DFT results

PBE+D3(BJ) gives monoclinic MgCaCl$_2$Br$_2$ in Cm a directionally averaged hole effective mass (harmonic mean) of 1.281 m_e.
PBE+D3(BJ) predicts that elpasolite Rb$_2$NaAlF$_6$ (remark: doubtful) has a directionally averaged hole effective mass (harmonic mean) of 4.391 m_e.
GGA-PBEsol predicts that HfZrTi2O8 in Pm has a directionally averaged hole effective mass (harmonic mean) of 4.149 m_e.
LDA predicts that tetragonal Ba$_2$ZrTiO$_6$ in P4/mmm (+3% strain applied along the [001] axis) (remark: doubtful) has a directionally averaged hole effective mass (harmonic mean) of 1.343 m_e.
LDA predicts that cubic potassium tantalate (remark: doubtful) has a directionally averaged hole effective mass (harmonic mean) of 1.396 m_e.
LDA gives trigonal ordered Sn$_{0.125}$Si$_{0.875}$C in P3m1 (+2.25% shear deformation between [11-20] and [0001]) a directionally averaged hole effective mass (harmonic mean) of 0.680 m_e.
GGA-PBEsol predicts that orthorhombic Pb$_3$ZrTi$_2$O$_9$ in Pmm2 (+1% biaxial strain parallel to (100)) (remark: doubtful) has a directionally averaged hole effective mass (harmonic mean) of 0.516 m_e.
optB88-vdW gives tetragonal HfSn$_3$O$_8$ in I-42m (P = 5 GPa) a directionally averaged hole effective mass (harmonic mean) of 1.641 m_e.
GGA-PBEsol predicts that Al4SeS3 in P3m1 (on the lattice of Ga4SeS3) has a directionally averaged hole effective mass (harmonic mean) of 0.482 m_e.
LDA gives zincblende germanium carbide (+3% biaxial strain parallel to (001)) a directionally averaged hole effective mass (harmonic mean) of 0.336 m_e, a strain energy E$_s$ of 23.45 meV atom⁻¹ and an average in-plane stress (tensile positive) of 10.13 GPa.
TPSS predicts that SiGe5N8 in Pm (remark: doubtful) has a directionally averaged hole effective mass (harmonic mean) of 6.586 m_e.
GGA-PBE gives hexagonal Al$_5$C$_3$N in P6$_3$/mmc (+2% strain applied along the [0001] axis) a directionally averaged hole effective mass (harmonic mean) of 0.675 m_e, a strain energy E$_s$ of 3.865 meV atom⁻¹ and a uniaxial tensile stress (negative in compression) of 5.356 GPa.
mBJ predicts that rhombohedral Zn$_2$SnSiO$_6$ in R3 (remark: doubtful) has a directionally averaged hole effective mass (harmonic mean) of 2.485 m_e.
PBEsol+U predicts that rhombohedral Ag$_6$SiWO$_8$ in R3 (remark: doubtful) has a directionally averaged hole effective mass (harmonic mean) of 6.022 m_e.
GGA-PBEsol gives CaLaScO4 in I4mm (remark: doubtful) a directionally averaged hole effective mass (harmonic mean) of 1.339 m_e.
PBEsol+U gives NaLiLa2Hf4O12 in P1 (remark: doubtful) a directionally averaged hole effective mass (harmonic mean) of 2.381 m_e.
GGA-PBE gives rhombohedral ordered Ga$_{0.5}$Al$_{1.5}$O$_3$ in R-3 (remark: doubtful) a directionally averaged hole effective mass (harmonic mean) of 1.957 m_e.
r2SCAN+D3(BJ) gives Na2HCl in R-3m a directionally averaged hole effective mass (harmonic mean) of 2.178 m_e.
GGA-PBE predicts that orthorhombic ordered Mg$_{0.875}$Zn$_{0.125}$O in Cmmm has a directionally averaged hole effective mass (harmonic mean) of 1.820 m_e.
PBE+D3(BJ) predicts that ScNbCl8 in P2 (remark: doubtful) has a directionally averaged hole effective mass (harmonic mean) of 2.206 m_e.
SCAN gives monoclinic TaNb$_2$AsO$_{10}$ in Pm (-2% strain applied along the [010] axis) a directionally averaged hole effective mass (harmonic mean) of 1.759 m_e.
GGA-PBE gives cubic Rb$_3$NaMg$_4$F$_{12}$ in Im-3m (+2.25% biaxial strain parallel to (111)) (remark: doubtful) a directionally averaged hole effective mass (harmonic mean) of 2.775 m_e.
GGA-PBEsol gives orthorhombic Sr$_2$ZrTiO$_6$ in Amm2 (remark: doubtful) a directionally averaged hole effective mass (harmonic mean) of 1.384 m_e.
r²SCAN predicts that orthorhombic BaAg$_2$SnS$_4$ in I222 (under biaxial strain of +1% in the (001) plane, other dimensions fixed) has a directionally averaged hole effective mass (harmonic mean) of 0.475 m_e.
SCAN gives CdMg4O5 in I-4m2 (-2.4% biaxial strain in the (001) plane) (remark: doubtful) a directionally averaged hole effective mass (harmonic mean) of 1.562 m_e.
WC predicts that monoclinic Ba$_2$LaNbS$_6$ in C2/m (-0.8% biaxial strain parallel to (001)) (remark: doubtful) has a directionally averaged hole effective mass (harmonic mean) of 1.461 m_e.
r²SCAN gives monoclinic Al$_2$TaNbO$_8$ in Cm (-3% biaxial strain parallel to (001)) (remark: doubtful) a directionally averaged hole effective mass (harmonic mean) of 2.529 m_e.
r²SCAN predicts that Tl2LiSbI6 in Fm-3m (on the lattice of Cs2LiSbI6) has a directionally averaged hole effective mass (harmonic mean) of 1.313 m_e.
GGA-PBEsol gives rhombohedral KLaO$_2$ in R-3m (+2.4% biaxial strain parallel to (10-10)) a directionally averaged hole effective mass (harmonic mean) of 1.611 m_e.
BLYP+D3 predicts that Na2CuP in Cmcm has a directionally averaged hole effective mass (harmonic mean) of 0.610 m_e.
GGA-PBEsol predicts that Al3In2P3Sb2 in Cm (remark: doubtful) has a directionally averaged hole effective mass (harmonic mean) of 0.185 m_e.
GGA-PBEsol gives WMoO6 in P4/n (-1% uniaxial strain along [100]) (remark: doubtful) a directionally averaged hole effective mass (harmonic mean) of 1.791 m_e.